DFT results

According to r2SCAN+rVV10//rev-vdW-DF2, the reaction N2* → 2 N* on Rh(111) precovered with 11.9 F per nm² (1.01 nm² cell) (remark: not checked against measurements; the slab's lower magnetic state isn't used) has a reaction energy with each species adsorbed separately of 1.43 eV.
At the optB88-vdW//r2SCAN+rVV10 level, the reaction HfCp(NMe2)3 → Hf(C5H5)(NMe2)2* + NMe2* (HfCp(NMe2)3 = (cyclopentadienyl)tris(dimethylamido)hafnium) at a full inhibitor layer of bis(dimethylamino)dimethylsilane (bound by SiMe2(NMe2)2 → SiC6H17N2* + ½ H2; 1.9 per nm²) on bare ruthenium(0001) (in-plane cell area 1.57 nm²) (remark: not checked against measurements; a product has no bond to the surface, and might desorb; the inhibitors move aside, over an unknown barrier) shows an adsorbed-product state energy with respect to the isolated reactants of 0.70 eV.
At the optB88-vdW//rev-vdW-DF2 level, the reaction C2H4* + O* → CH2CH* + OH* on Mo(110) (remark: not checked against measurements) shows a reaction energy with each species adsorbed separately of 0.67 eV.
According to r2SCAN+rVV10//rev-vdW-DF2, the reaction Ti(NH2)(Cp)* → Ti(NH2)* + (Cp)* on N/Ti-terminated TiN(100) (remark: this method puts whole depositions too far uphill) has a reaction energy with each species adsorbed separately of 1.98 eV.
According to r2SCAN on r2SCAN+rVV10 geometries, the reaction Si-O + H2O → Si-OH + H-O of one molecule with one Si-O bond in low-density amorphous form of SiO2 (3 typical bonds, averaged) (remark: the same calculation in r2SCAN+rVV10 missed its lab check on reaction energies; the glass is a bond-switching model) has a ΔEr with respect to the isolated gas molecule and the empty glass host (exothermic if < 0) of 0.49 eV.
At the optB88-vdW//r2SCAN+rVV10 level, the reaction C2H5O* + H2 → EtOH + H* at a full inhibitor layer of ethanol (bound by EtOH + OH* → C2H5O* + H2O; 5.6 per nm²) on Cu2O(100) with 5.6 bridging OH per nm² (a model of copper's native oxide) (1.43 nm² cell) (remark: r2SCAN+rVV10 missed its lab check on layers' densities and losses; the gaseous product is hardly bound there) shows an adsorbed-product state energy with respect to the isolated reactants of 0.78 eV.
At the rev-vdW-DF2 level, HCO(ads) → CH(ads) + O(ads) on Si-terminated IrSi(011) (axes b < a < c) (remark: not checked against measurements) shows a reaction energy with each species adsorbed separately of 1.03 eV.
According to rev-vdW-DF2//r2SCAN+rVV10, the reaction O-H* + HfCp2Me2 → O-Hf(C5H5)Me2* + CpH (HfCp2Me2 = bis(cyclopentadienyl)dimethylhafnium) on a-HfO2 (6.7 OH/nm²) (in-plane cell area 1.19 nm²) (remark: not checked against measurements; one patch of a glass that a learned potential made) has an adsorbed-product state energy with respect to the isolated reactants of -0.74 eV, an overall reaction energy, separated reactants to separated products of -0.32 eV and a gaseous product desorption energy of 0.43 eV.
According to optB88-vdW//rev-vdW-DF2, the reaction POF3* → PF3* + O* on Ir(111) precovered with 2.9 PF3 per nm² (slab cell with a surface area of 1.03 nm²) (remark: not checked against measurements) has a reaction energy with each species adsorbed separately of -0.70 eV.
At the r2SCAN+rVV10//rev-vdW-DF2 level, the splitting of CH2OH* into CH2* and OH* on the CoSi2(111) surface with silicon as the outermost layer (remark: not checked against measurements) shows a reaction energy with each species adsorbed separately of -1.23 eV.
According to r2SCAN+rVV10, the reaction [C2H3O2]* + Mo(PhEt)2 → [C2H3O2]Mo(PhEt)* + PhEt (Mo(PhEt)2 = bis(ethylbenzene)molybdenum) at a full inhibitor layer of acetic acid (bound by AcOH → C2H3O2* + ½ H2; 7.4 per nm²) on bare W(110) (1.48 nm² cell) (remark: not checked against measurements) has an adsorbed-product state energy with respect to the isolated reactants of 1.26 eV and an overall reaction energy, separated reactants to separated products of 1.32 eV.
According to rev-vdW-DF2//r2SCAN+rVV10, the reaction tBuCOOH → C5H9O2* + H* (by C-H scission; tBuCOOH = pivalic acid) on bare copper(111) (in-plane cell area 0.88 nm²) (remark: not checked against measurements) has an adsorbed-product state energy with respect to the isolated reactants (with annealing of the surface) of 0.46 eV.
At the rev-vdW-DF2//r2SCAN+rVV10 level, the reaction NH2* + BuSH → SBu* + NH3 (BuSH = butanethiol) on (NH2 + H)/Si(100)-(2×1) (1 NH2 and 1 H per dimer, all NH2 on the same side of the row) (in-plane cell area 1.18 nm²) (remark: not checked against measurements) shows an adsorbed-product state energy with respect to the isolated reactants of -0.79 eV, an overall reaction energy, separated reactants to separated products of -0.49 eV and a gaseous product desorption energy of 0.30 eV.
At the optB88-vdW//rev-vdW-DF2 level, CH2CHCC(ads) → CHCHCC(ads) + H(ads) on Si-terminated PtSi(011) (axes b < a < c) (remark: not checked against measurements; the surface itself rearranges) shows a reaction energy with each species adsorbed separately of -0.32 eV.